First-principles data

BaCa2Mg in Fm-3m / vdW-DF3-opt2 (remark: doubtful) / mean Fermi velocity 3.207 10⁵ m/s
BaSi in Cmcm / optB88-vdW (remark: doubtful) / mean Fermi velocity 3.290 10⁵ m/s
MgTa2Zr in P4mm / r2SCAN-L (remark: doubtful) / mean Fermi velocity 2.574 10⁵ m/s
FeSi in Pm-3m, +1% biaxial strain in the (001) plane / TPSS (remark: doubtful) / mean Fermi velocity 1.642 10⁵ m/s
Pt2AgZn in P4/mmm / AM05 (remark: doubtful) / mean Fermi velocity 9.227 10⁵ m/s
ZrGa2 in P6/mmm / r2SCAN (remark: doubtful) / mean Fermi velocity 4.828 10⁵ m/s
SrCaF2 in R-3m / PBEsol (remark: doubtful) / mean Fermi velocity 2.722 10⁵ m/s
ZnZr3 in Pmmm / WC (remark: doubtful) / mean Fermi velocity 2.839 10⁵ m/s
IrMgSc2 in P4/mmm / r2SCAN (remark: doubtful) / mean Fermi velocity 4.125 10⁵ m/s
GaAs in P63/mmc / LDA (remark: doubtful) / mean Fermi velocity 8.505 10⁵ m/s
L12 AgPt3, -1% uniaxial strain along [110] / HSE06 / mean Fermi velocity 5.528 10⁵ m/s / energy relative to the unstrained cell 1.017 meV/atom / uniaxial stress, positive in tension -2.076 GPa
AuSbAs in P3m1 / PBEsol (remark: doubtful) / mean Fermi velocity 9.174 10⁵ m/s